Computed values

Ca2SbBr (P-6m2) / DFT (PBEsol) / CBM effective mass: 0.26 m₀
CaAg (Cmcm, No. 63), ε$_{biax}$ = +1% in the (001) plane / r2SCAN meta-GGA / theoretical E$_g$: 0.00 eV